In₅IrLa (No. 123), platinum-for-iridium substitution, 1 in 4
functional: PBEsol
substitution energy: -0.6 eV

(1 0 0)-oriented CuTaZr surface (No. 107), 7.2 Å film
functional: PBE
density of states within about 0.2 eV of the Fermi level: 1.043 states/eV per atom

β-Si3N4 (P63/m), (0001) surface, 5.8 Å film
functional: RPBE+D3
theoretical band gap: 2.4 eV
measured: bulk Si3N4 (amorphous): band gap 5.0 eV (stoichiometric)

hcp Cu (No. 194), neutral nitrogen at an interstitial site, 36-atom cell, from the pure elements
functional: PBEsol
remark: doubtful
formation energy: 1.5 eV

CaN₂ (No. 139), neutral nitrogen vacancy, 24-atom cell, N-rich
functional: r2SCAN+D3(BJ)
remark: doubtful: it includes the strain energy of another functional's geometry
formation energy: 0.4 eV

PtS₄Sn (No. 12), two-dimensional (2D) nanosheet, 3 layers
functional: PBE0@PBE
electron affinity: 4.6 eV

AlCMn₃ (No. 221)
functional: r2SCAN
net magnetic moment: 1.9 μB/atom
measured: saturation moment per atom 0.75 μB (cubic perovskite)

(0 1 0)-oriented MgO₂Zn surface (No. 26), 5.6 Å film
functional: PBEsol
electron affinity: 3.4 eV